First-principles data

Calculations on MgCdZnO3 in P3m1 (-0.5% biaxial strain parallel to (0001)) with PET-MAD-S 1.6 (machine-learned potential) yield a volume of 13.1 Å³ per atom.
With DFT (r2SCAN), we obtain for In2Al2As3Sb in R3m a volume of 27.1 Å³ per atom.
Calculations on FeCd2Ag in P4/mmm with HSE12s (remark: doubtful; without LO-TO splitting) yield a highest-frequency Γ mode without LO–TO splitting of 166 cm^-1.
With DFT (LDA), we obtain for Mn2OsSi in F-43m (remark: not the ground state; doubtful) a density of states within about 0.2 eV of the Fermi energy of 0.419 states/eV per atom, a Fermi-surface average of v_F of 2.326 10⁵ m/s, a spin polarization near E_F of 85.65 % and a max. atomic spin moment m_s of 2.636 μB.
With PET-OMat-S (machine-learned potential), we obtain for Mg2SeS in P-4m2 (2:2 superlattice) a volume of 25.0 Å³ per atom.
With DFT (PBEsol), we obtain for Zr6AlGa2N3 in C2/m a volume of 15.8 Å³ per atom.
With DFT (PBEsol), we obtain for Pb5S2Se3 in I4/mmm (remark: without LO-TO splitting) a highest-frequency Γ mode without LO–TO splitting of 191 cm^-1.
Calculations on RbCs2OCl in P4/mbm with DFT (r2SCAN) yield a median energy of optical excitations of 9.413 eV.
Calculations on Nb8Ni3Ru in C2/m with DFT (PBEsol) yield a volume of 15.4 Å³ per atom.
With PET-OMAD-S (machine-learned potential), we obtain for Pb2MgSe3 in P-3m1 (remark: without LO-TO splitting) a highest-frequency Γ mode without LO–TO splitting of 226 cm^-1.
With DFT (r2SCAN), we obtain for Ni2SeO in Fmmm a density of states within about 0.4 eV of the Fermi energy of 0.665 states/eV per atom and a highest Gamma-point phonon wavenumber of the calculated cell of 473.8 cm^-1.
Calculations on KAgMgSeS in P-1 with DFT (r2SCAN) yield a density ρ of 3.464 g/cm3, an average nearest-neighbor distance ⟨d_NN⟩ of 2.587 angstrom, a unit cell dimension a of 6.210 angstrom, a b-axis length of 6.255 angstrom, a c of 7.393 angstrom and an average nearest-neighbor distance at the 4-coordinate Mg site of 2.530 angstrom.